rev-vdW-DF2 gives TiSi2 deposition via TiF4(g) + 6 SiH3Cl(g) → TiSi2(s) + SiF4(g) + 3 SiCl2(g) + 9 H2(g) (remark: this method missed its lab check, putting depositions too far uphill) a ΔE_elec of reaction of 2.41 eV, a free energy of reaction, ΔGr, at 200 °C and a partial pressure of 1 bar for each gas of -1.09 eV, a free energy of reaction, ΔGr, at 300 °C and a partial pressure of 1 bar for each gas of -1.74 eV and a free energy of reaction, ΔGr, at 400 °C and a partial pressure of 1 bar for each gas of -2.39 eV.

r2SCAN+rVV10//rev-vdW-DF2 predicts that adsorbed CCF2 on Rh(100) (remark: the same calculation in rev-vdW-DF2 missed its lab check) has an E_f [CH4(g)/HF(g)/H2(g) reference] of 2.99 eV.